Simulation summary

formula & space group & system & method & remark & result \\
\hline
monoclinic HfO2 & P21/c & C on O's site next to interstitial H, on the O site with 3 Hf neighbours at a mean 2.08 Å, net spin 0 μB at charge +3 and 1 μB at charge +2, in a metastable form at charge +3 & DD-r2SCAN + one-dimensional multiphonon theory with HSE06 coupling & it has rearranged away from the named sites; one charge is never the lowest (negative U); the carrier changes its orbital on the way; one vibration describes it poorly; from an extrapolated curve; near or past the s-wave limit, so it only shows fast capture; such values missed their lab check badly, and real capture can be far faster & direct non-radiative multiphonon capture cross-section for electrons at room temperature, defect initially in charge state +3 2e-13 cm² \\
wurtzite GaN & P63mc & Ga on N's site, net spin 2 μB at charge +2 and 3 μB at charge +1 & DD-r2SCAN + one-dimensional multiphonon theory with HSE06 coupling & the carrier changes its orbital on the way; other routes probably dominate; depends on where the coupling is taken; such values missed their lab check badly, and real capture can be far faster & direct non-radiative multiphonon capture cross-section for electrons at room temperature, defect initially in charge state +2 3.3e-22 cm² \\
β-Si3N4 & P63/m & C on Si's site next to interstitial H, net spin 1 μB at charge -2 and 0 μB at charge -3, in a metastable form at charge -2 & HISS + one-dimensional multiphonon theory with HSE06 coupling & one charge is never the lowest (negative U); the carrier changes its orbital on the way; the repulsion is overstated; depends on where the coupling is taken; such values missed their lab check badly, and real capture can be far faster & direct non-radiative multiphonon capture cross-section for electrons at room temperature, defect initially in charge state -2 1.3e-21 cm² \\
IGZO (InGaZnO$_4$) & P2/m & cobalt at the gallium position, cation-ordered structure, total magnetic moment 3 μB for q = +1 and 4 μB for q = 0 & DD-r2SCAN + one-dimensional multiphonon theory with HSE06 coupling & the spin is unsure; from an extrapolated curve; other routes probably dominate; such values missed their lab check badly, and real capture can be far faster & hole capture cross-section σ$_p$ at room temperature via direct multiphonon emission, defect charge q = 0 before capture 8.3e-17 cm² \\
4H-silicon carbide & - & carbon self-interstitial, net magnetization 1 μB (q = +1), 2 μB (q = 0) & DD-r2SCAN + one-dimensional multiphonon theory with HSE06 coupling & the spin is unsure; from an extrapolated curve; other routes probably dominate; such values missed their lab check badly, and real capture can be far faster & direct non-radiative multiphonon capture cross-section for electrons at room temperature, defect initially in charge state +1 2.1e-20 cm² \\
α-quartz SiO2 & P3221 & interstitial O, net spin 1 μB at charge -1 and 0 μB at charge -2, in a metastable form at charge -1 & HSE06 + one-dimensional multiphonon theory & the repulsion is overstated; depends on where the coupling is taken; such values missed their lab check badly, and real capture can be far faster & direct non-radiative multiphonon capture cross-section for electrons at room temperature, defect initially in charge state -1 2.3e-21 cm²; direct non-radiative multiphonon capture cross-section for electrons at 150 K, defect initially in charge state -1 3.4e-23 cm²; direct non-radiative multiphonon capture cross-section for electrons at 450 K, defect initially in charge state -1 2.1e-20 cm²; direct multiphonon rate coefficient for electron capture at room temperature into the defect with initial charge q = -1 3.8e-14 cm³/s; activation energy of the electron capture cross-section near 300 K, charge state -1 0.15 eV \\
diamond cubic Si & Fd-3m & Au on Si's site next to interstitial F, net spin 2 μB at charge 0 and 1 μB at charge -1 & HISS + one-dimensional multiphonon theory with HSE06 coupling & it has rearranged away from the named sites; the spin is unsure; one vibration describes it poorly; from an extrapolated curve; such values missed their lab check badly, and real capture can be far faster & direct non-radiative multiphonon capture cross-section for electrons at room temperature, defect initially in charge state 0 9.8e-16 cm² \\